With r2SCAN, we obtain for Fr2KCuF6 (#225) a field gradient Vzz (F) of 12.6 ×10²¹ V/m² and a field gradient's asymmetry (F) of 0.00.

Calculations on Bi2PdIrO8 (#10) with r2SCAN yield a formation energy of -0.82 eV/atom.

With r²SCAN+rVV10, we obtain for C12H12Cl4CuN2 (#2) an electron mass (at 21° from b) of 3.7 m_e, an electron mass (at 23° from the normal to the bc plane) of 18 m_e and an electron mass (at 16° from c) of 39 m_e.

Calculations on MgNiPdGa (#216) with r2SCAN yield a unscreened plasma energy of free electrons of 7.09 eV, a lowest plasmon of 15.28 eV, a plasmonic quality −ε1/ε2 at 633 nm of 0.37, a sunlight absorbed by an opaque piece of 34 %, a daylight through a 10 nm film of 38 % and a mean interband ε2 from 800 to 2500 nm of 7.0.

Calculations on TcAuAl2 (#123) with r2SCAN yield a unscreened plasma energy of free electrons of 5.10 eV, a least unscreened plasma energy over polarisations of 5.02 eV, a lowest plasmon of 20.86 eV, a sunlight absorbed by an opaque piece of 50 %, a daylight through a 10 nm film of 34 % and a width of hyperbolic range of 0.00 eV.

Calculations on Sr2Pd6ZnB (R-3m) with r2SCAN yield an electrons per atom (filled shells, Pd 4d) of 9.5, a band centre from the Fermi level (filled shells, Pd 4d) of -2.88 eV, an electrons per atom (filled shells, Zn 3d) of 10, a band centre from the Fermi level (filled shells, Zn 3d) of -7.19 eV, an electrons per atom (filled shells, B 2p) of 2.4 and a band centre from the Fermi level (filled shells, B 2p) of -4.56 eV.

Calculations on CsSbCl4 (#12) with r²SCAN+rVV10 shifted to the HSE06 gap yield a refractive index at long wavelengths of 1.94, an electronic permittivity of 3.75, a refractive index at 589 nm of 2.00, a birefringence at long wavelengths of 0.136, a birefringence at 589 nm of 0.159 and a Abbe number of 21.

Calculations on SrMn3(CO3)4 (#155) with r²SCAN+U yield an electrons per atom (filled shells, Mn 3d) of 5.2, a band centre from the valence band top (filled shells, Mn 3d) of -2.29 eV, an electrons per atom (filled shells, C 2p) of 1.4, a band centre from the valence band top (filled shells, C 2p) of -7.25 eV, an electrons per atom (filled shells, O 2p) of 4.9 and a band centre from the valence band top (filled shells, O 2p) of -4.43 eV.

With r²SCAN+rVV10, we obtain for AgP15 (P-1) a bulk modulus of 31 GPa.

Calculations on CoPtRuO6 (#163) with r²SCAN+U yield a formation energy of -0.94 eV/atom.

With r²SCAN+rVV10, we obtain for C10H10FNO3S (#2) a mean Bader basin volume (C) of 9.3 Å³, a mean Bader basin volume (H) of 5.7 Å³, a mean Bader basin volume (O) of 18.4 Å³, a mean Bader basin volume (N) of 13.7 Å³, a mean Bader basin volume (S) of 17.2 Å³ and a mean Bader basin volume (F) of 15.7 Å³.

Calculations on monoclinic Ag3VO4 with r2SCAN yield a shear modulus of 13.3 GPa, a Young's modulus of 37.5 GPa, a Poisson ratio of 0.41, a density of 6.30 g/cm³, a hydrostatic bulk modulus of 62.5 GPa and a universal anisotropy index of 1.6.

Calculations on Au8Zn3Al2 (Cmmm) with r2SCAN yield a formation energy of -0.23 eV/atom.

With r²SCAN+rVV10, we obtain for Rb3ScSb2Se6 (C2/m) an energy above hull of 25 meV/atom, a cohesive energy of 3.52 eV/atom, a density of 4.81 g/cm³ and a formation energy with spin-orbit coupling of -1.138 eV/atom.

Calculations on LaRhAl4 (Pmma) with r2SCAN yield a colour CIELAB (L*) of 81, a colour CIELAB (a*) of 0.00, a colour CIELAB (b*) of 1 and a colour CIELAB (C*) of 1.

With r2SCAN, we obtain for BaC2 (#15) an elastic constant (C11) of 59.2 GPa, an elastic constant (C12) of 30.9 GPa, an elastic constant (C13) of 26.0 GPa, an elastic constant (C22) of 53.2 GPa, an elastic constant (C23) of 49.5 GPa and an elastic constant (C33) of 56.4 GPa.

Calculations on Hf2NiPd3Al2 (#156) with r2SCAN yield an elastic constant (C11) of 254 GPa, an elastic constant (C12) of 130 GPa, an elastic constant (C13) of 115 GPa, an elastic constant (C33) of 264 GPa, an elastic constant (C44) of 52.7 GPa and an elastic constant (C14) of 5.8 GPa.

With r2SCAN, we obtain for La2Ir4InGa3 (#115) a unscreened plasma energy of free electrons of 3.73 eV, a least unscreened plasma energy over polarisations of 3.21 eV, a lowest plasmon of 13.31 eV, a sunlight absorbed by an opaque piece of 43 %, a daylight through a 10 nm film of 20 % and a width of hyperbolic range of 0.00 eV.

With r2SCAN, we obtain for CaCr2As2 (I4/mmm) a bulk modulus of 62 GPa.

Calculations on Sr3Bi4 (#63) with r²SCAN+rVV10 yield a mean Bader basin volume (Sr) of 21.9 Å³ and a mean Bader basin volume (Bi) of 45.7 Å³.

With r2SCAN, we obtain for Sc5Ru4Cu (#123) an absorption of a small sphere in water (400 to 700 nm) of 15 μm²/μm³ and an absorption of a small sphere in water (700 to 1350 nm) of 8.6 μm²/μm³.

Calculations on YSc4Hf (#38) with r2SCAN yield a mean Bader basin volume (Y) of 30.1 Å³, a mean Bader basin volume (Sc) of 18.9 Å³ and a mean Bader basin volume (Hf) of 44.1 Å³.

With HSE06, we obtain for Li4ThSe4 (C2/m) a computed least direct gap of 2.92 eV, a computed band gap with spin-orbit coupling of 2.77 eV and a computed least direct gap with spin-orbit coupling of 2.87 eV.

With r2SCAN, we obtain for V2FePt2 (#12) a states at the Fermi level per eV per atom of its element (V 3d) of 1.30, a states at the Fermi level per eV per atom of its element (Fe 3d) of 0.68 and a states at the Fermi level per eV per atom of its element (Pt 5d) of 0.33.